When PbVAsO$_6$ (space group P312) is calculated with r²SCAN (remark: doubtful), the conduction-band effective mass is 1.39 m₀.
When InScGaB$_2$N$_5$ (space group Cm) is calculated with GGA-PBEsol, the conduction-band effective mass is 0.48 m₀.
When RbAlIn2I6 (space group R3) is calculated with GGA-PBEsol, the conduction-band effective mass is 1.60 m₀.
We ran TASK on Ga4NAs2Sb (space group I-42m) and found that its conduction-band effective mass is 0.07 m₀.
We ran GGA-PBEsol on SrZnP (space group C2/m) and found that its conduction-band effective mass is 0.49 m₀.
When Fr$_2$KH$_3$ (space group I4/mmm) is calculated with GGA-PBEsol, the conduction-band effective mass is 0.48 m₀.
When Sr$_3$SeTe$_2$ (space group Immm) is calculated with BLYP (remark: doubtful), the conduction-band effective mass is 0.39 m₀.
We ran GGA-PBEsol on SrH$_4$O$_2$Br$_2$ (space group C2/m) and found that its conduction-band effective mass is 0.44 m₀.
We ran mBEEF on Mg$_2$Cd$_3$HgS$_6$ (space group P3m1) and found that its conduction-band effective mass is 0.21 m₀.
We ran LAK on BaNb$_2$O$_6$ (space group Pbam) and found that its conduction-band effective mass is 0.93 m₀.
When LiCaBN$_2$ (space group I$\bar{4}$m2) is calculated with LDA, the conduction-band effective mass is 0.54 m₀.
We ran LDA on SrAg$_2$Se$_2$ (space group P$\bar{3}$m1) and found that its conduction-band effective mass is 0.08 m₀.
When RbYSeTe (space group R3m) is calculated with GGA-PBEsol, the conduction-band effective mass is 0.48 m₀.
When SrMgS$_2$O$_8$ (space group R$\bar{3}$) is calculated with HISS, the conduction-band effective mass is 0.50 m₀.
We ran r²SCAN on SrH$_2$CdO$_2$Cl$_2$ (space group P3m1) and found that its conduction-band effective mass is 0.46 m₀.
We ran MGGAC on Al4P2AsSb (space group Amm2) and found that its conduction-band effective mass is 0.30 m₀.